First-principles data

DFT (r2SCAN) run on CaZn2Ga in Pnma, (001) facet finished: adsorption energy of whole N2 in r2SCAN = -0.28 eV
DFT (r2SCAN) run on BaAg5 in P6/mmm, (10-10) facet finished: adsorption energy of whole N2 in r2SCAN = -0.16 eV
DFT (r2SCAN) run on Sc6In2O in P-3m1, (20-21) surface finished: adsorption energy of whole N2 in r2SCAN = -4.46 eV
DFT (r2SCAN) run on Sc4PtGe3 in Pmm2, (001) surface finished: adsorption energy of whole N2 in r2SCAN = -0.63 eV
DFT (r2SCAN) run on tau-MnAl, (101) facet finished: adsorption energy of whole N2 in r2SCAN = -0.20 eV
DFT (r2SCAN) run on Co7Pt in Fm-3m, (111) facet finished: adsorption energy of whole N2 in r2SCAN = -0.48 eV
DFT (r2SCAN) run on MAX-phase Mn2GaC, (10-10) facet finished: adsorption energy of whole N2 in r2SCAN = -0.09 eV
DFT (r2SCAN) run on Mg7Sn3O2 in Cmmm, (010) facet finished: adsorption energy of whole N2 in r2SCAN = -0.21 eV
DFT (r2SCAN) run on TbHfON in R3m, (0001) facet finished: adsorption energy of whole N2 in r2SCAN = -2.43 eV
DFT (r2SCAN) run on BaAu5 in P6/mmm, (20-21) facet finished: adsorption energy of whole N2 in r2SCAN = -0.18 eV
DFT (r2SCAN) run on MgZr3C2 in P63/mmc, (0001) facet finished: adsorption energy of whole N2 in r2SCAN = -2.70 eV
DFT (r2SCAN) run on Ni3CuO in Pm-3m, (100) facet finished: adsorption energy of whole N2 in r2SCAN = -1.18 eV
DFT (r2SCAN) run on ThP2 in Pnma, (102) facet finished: adsorption energy of whole N2 in r2SCAN = -0.30 eV
DFT (r2SCAN) run on BaIr2Si2 in P21/c, (110) facet finished: adsorption energy of whole N2 in r2SCAN = -0.73 eV
DFT (r2SCAN) run on Ru5ZnGe4 in P4/mmm, (110) facet finished: adsorption energy of whole N2 in r2SCAN = -0.93 eV
DFT (r2SCAN) run on Y4AlSe3 in Pm-3m, (100) facet finished: adsorption energy of whole N2 in r2SCAN = -1.82 eV
DFT (r2SCAN) run on NiAs-type NbS, (10-10) facet finished: adsorption energy of whole N2 in r2SCAN = -0.85 eV
DFT (r2SCAN) run on SrPtIn in Pnma, (101) facet finished: adsorption energy of whole N2 in r2SCAN = -0.16 eV
DFT (r2SCAN) run on Fe13Ga3 in Amm2, (100) facet finished: adsorption energy of whole N2 in r2SCAN = -0.28 eV
DFT (r2SCAN) run on La6Fe9Al5 in I4/mcm, (001) facet finished: adsorption energy of whole N2 in r2SCAN = -3.73 eV
DFT (r2SCAN) run on HfCu4Al8 in I4/mmm, (100) surface finished: adsorption energy of whole N2 in r2SCAN = -0.56 eV